We ran HSE06-D3(BJ)//r2SCAN+rVV10 on the etch step Cl2(g) → Cl (on a further Si) + Cl (on a further Si), with the surface's Si-Si and Si-Si parted, and Si-H formed (the first reaction of Cl2 near the Si-Si back bond of (*Si)2SiCl2; once the site has reacted with 1 HCl) on Si(111), with one H on each top Si atom (1.15 nm² cell) (remark: not checked against measurements) and found that its initial-state adsorption energy E_ads (negative values indicate binding) is -0.27 eV and its reaction energy from the separated reactants to the product is -0.97 eV.